With rVV10, we obtain for C6H2Br2N2O (space group P212121) an electron band mass of 4.10 mₑ.
Calculations on Ba2Pt2Au2BiAsSn2 (space group Pm) with MACE-MPA-0 (machine-learned potential) yield a mean atomic volume of 25.7 Å³ per atom.
With r²SCAN+rVV10, we obtain for Zr4NiPdGe2Si2 (space group Cm) a N(E) within ~0.2 eV of E_F of 0.456 states/eV per atom.
Calculations on Be2Br3I (space group Cm) with MACE-MPA-0+D3(BJ) (machine-learned potential) yield a mean atomic volume of 28.9 Å³ per atom.